Computed values

compound	space group	system	method	result	experimental value
RbFeBrCl2	Ibam	transition: Néel	r2SCAN fit to orders, Monte Carlo	antiferromagnetic ordering temperature T_N by total-energy mapping 224 K	-
ordered InBr0.5Cl0.5	Amm2, no. 38	-	HSEsol	total magnetic moment per atom 0.00 μB per atom	-
AsKMn4Se3	Amm2, no. 38	transition: Néel	r2SCAN+rVV10 fit to orders, mean field	Néel temperature in the mean-field approximation from a fit to the energies of magnetic configurations 1585 K	-
La2MoO6Sc	R-3, no. 148	-	r2SCAN meta-GGA	total magnetic moment per atom 0.00 μB per atom	-
IrMn2Pt	I4/mmm, no. 139	-	DFT (PBE)	theoretical Eg 0.00 eV	-
Bi2SnTe4	R-3m, no. 166	-	HSE06 hybrid DFT	theoretical smallest direct gap 0.84 eV	-
ordered Si4Sb0.5As0.5	R3m, no. 160	-	r2SCAN+rVV10	atomic volume 22.2 Å³/atom	-
B2Mg2Rh	Immm, no. 71	-	r2SCAN meta-GGA	E_f -0.25 eV per atom	-
NaCu2O2(SO4)2	C2/m	-	r2SCAN meta-GGA	largest atomic magnetic moment 0.60 μ_B; saturation magnetic polarisation Js 0.07 T; energy advantage of parallel spin alignment over the best alternative arrangement 7 meV per magnetic atom	-
Ni8As	I4/mmm	no spin	DFT (PBE)	K0 195 GPa	-
AlAsB2O6	C2, no. 5	-	HSE06 hybrid DFT	theoretical Eg 6.35 eV	-
ordered Cs0.5K0.5F	Fd-3m, no. 227	-	HSE06 hybrid DFT	total magnetic moment per atom 0.00 μB per atom	-
NaBeAsO4	I-4	gap: HSE06	the Bethe-Salpeter equation (on r2SCAN's bands, from HSE06's gap)	optical gap (first bright exciton, based on the HSE06 fundamental gap) 5.68 eV	-
β-MoNi4	-	-	DFT (PBE)	E_f -0.09 eV per atom	-
rhombohedral BaTiO3	R3m	-	DFT (PBEsol)	theoretical smallest direct gap 2.62 eV	BaTiO3 (P4mm): smallest direct gap 3.05 eV (298 K, optical absorption)
stannite-type Cu2GeTe4Zn	-	-	HSE06 hybrid DFT	theoretical Eg 0.38 eV	-